We ran r2SCAN on Nb2CuAl3 (R-3m) and found that its unit-cell edge length a is 5.125 angstrom and its c-axis length is 11.93 angstrom. When the (100) facet of FrLiHgSe2 (I-4m2) (d_slab = 8.8 Å) is calculated with HSE03, the ionization energy is 5.3 eV. We ran r2SCAN+SOC on the neutral V(Ru) defect in LaRuIn5 (P4/mmm) (28-atom cell, μi = μi(pure element)) and found that its formation energy is 0.8 eV. When the (11-20) facet of NaZr2AsTe2 (R-3m) (d_slab = 4.0 Å) is calculated with HSE06, the calculated band gap is 0.3 eV. When the (11-20) facet of Sr2ScBiO6 (R-3) (d_slab = 5.8 Å) is calculated with r2SCAN, the conduction band minimum below the vacuum level is 3.9 eV. We ran r2SCAN+SOC on the (110) surface of Mg3RhCu2 (P4/mmm) (8.9 Å film) and found that its surface energy σ is 1.3 J/m2. We ran HSE06 on LaZnSi (P-6m2) (remark: doubtful: it includes the strain energy of another functional's geometry) and found that its formation enthalpy is -0.7 eV atom⁻¹. When the Zr(Sc) defect in CaScZn4 (F-43m) (substitution level 1/4) is calculated with vdW-DF, the D(E) averaged from about 0.4 eV below to about 0.4 eV above EF is 0.584 states/eV per atom. When Sc substituting for Ti in MoSi2-type Ti2Pd (I4/mmm) (1 in 18) is calculated with r2SCAN+SOC, the D(E) averaged from about 0.4 eV below to about 0.4 eV above EF is 0.705 states/eV per atom. We ran PBEsol on Fe6AlSi5 (Immm) and found that its D(E) averaged from about 0.4 eV below to about 0.4 eV above EF is 0.376 states/eV per atom. When the neutral C(Ge) defect (site 2 of 7) in Ge7C (Imm2) (32-atom supercell, C-rich conditions) is calculated with PBEsol, the formation energy is 2.6 eV. We ran PBEsol on the W(V) defect in Bi4V2O11 (P-1) (substitution level 1/4) and found that its total spin magnetic moment of the cell is 1 Bohr magnetons. We ran LDA on the (110) surface of MgY2Sc (P4/mmm) (12.4 Å film) and found that its work function is 3.3 eV. We ran PBEsol on Ta2NiPd3Au2 (C222) and found that its volume is 15 Å³/atom. We ran PBEsol on the neutral V(Pt) defect in IrPtGe2 (P2_1/m) (32-atom cell, μi = μi(pure element)) and found that its formation energy is 1.7 eV. When the Ba(Sr) defect in LiSr4B3N6 (Im-3m) (substitution level 1/16) is calculated with HISS, the calculated largest eigenvalue gap in the neighborhood of the Fermi level is 3.832 eV and the calculated HOMO-LUMO gap is 3.832 eV. When the (110) facet of TiVC (I-42d) (d_slab = 9.7 Å) is calculated with v2-sregTM, the calculated band gap is 0.0 eV. We ran TM on the Cl(S) defect (site 1 of 3) in Ti4PdS8 (C2/m) (substitution level 1/16) (remark: doubtful: it includes the strain energy of another functional's geometry) and found that its ΔE_sub is -0.3 eV. When SrLa5Ag6 (Cmmm) is calculated with PBEsol, the volume is 27 Å³/atom. When Ge substituting for As (3-fold site) in Ba2SrIn2As4 (P-1) (1 in 16) is calculated with PBEsol, the ΔE_sub is 0.9 eV. When the (110) facet of VWFe2 (P4/mmm) (d_slab = 3.9 Å) is calculated with PBEsol (remark: doubtful), the D(E) averaged from about 0.2 eV below to about 0.2 eV above EF is 1.095 states/eV per atom, the DOS spin polarization near EF is -19.67 % and the maximum local spin moment is 1.007 Bohr magnetons. When CoAg2Cu3 (P-3m1) is calculated with PBEsol, the net magnetization is 0.3 μB per atom. When the neutral O(i) defect in RbTaSBr4 (C2) (28-atom cell, μi = μi(pure element)) is calculated with MACE-MPA-0 (machine-learned potential) (remark: doubtful: it includes the strain energy of another functional's geometry), the formation energy is -1.1 eV. When the (100) facet of SrS3 (P-42_1m) (d_slab = 13.3 Å) is calculated with LDA (remark: doubtful: it includes the strain energy of another functional's geometry), the surface energy σ is 0.5 J/m2. When the neutral V(Mg) defect in SrMg2Pd (Cmcm) (supercell of 32 atoms) is calculated with r2SCAN, the average outward movement of the atoms coordinating the defect site is -0.011 angstrom and the largest displacement of a host atom is 0.194 angstrom. We ran MS-B86bl on a free-standing 2D crystal of PdGeSe4 (P2/m) (number of layers: 1) and found that its conduction band minimum below the vacuum level is 5.0 eV. When the (11-20) facet of YAuSi (P6_3mc) (d_slab = 10.6 Å) is calculated with MVS, the work function is 4.1 eV. We ran LDA on the (110) surface of AgSbTe2 (Fd-3m) (12.0 Å film) and found that its conduction band minimum below the vacuum level is 4.4 eV. We ran r2SCAN+D3(BJ)-ATM on the Ti(Ga) defect in In3GaP3As (Amm2) (substitution level 1/4) and found that its total spin magnetic moment of the cell is 1 Bohr magnetons and its maximum local spin moment is 0.803 Bohr magnetons. We ran r2SCAN on the (001) surface of ZrB12 (Fm-3m) (7.4 Å film) and found that its surface energy σ is 4.0 J/m2. We ran r2SCAN on CdZn3Se3Te (Imm2) and found that its volume is 26 Å³/atom. We ran GAM on a neutral P vacancy (site 3 of 4) in Ta3NbP4 (Pmm2) (32-atom cell) and found that its D(E) averaged from about 0.4 eV below to about 0.4 eV above EF is 0.289 states/eV per atom.